(111) face of TiN with a full O adlayer, one-third H-capped, occupying the positions of the missing next N layer, surface O atom (bonded to 3 Ti, and to Mo of the adsorbate; level with the adsorbate-free surface's top heavy atom) beside the adsorbed product of the step O-H* + MoO2Cl2 → O-MoO2Cl* + HCl, coverage 1.08 per nm²
functional: r2SCAN+rVV10
remark: an idealized termination; the product may have lower forms
shortest O–Ti bond: 2.12 Å
longest O–Ti bond length: 2.15 Å
bond length between surface O and adsorbate Mo: 1.91 Å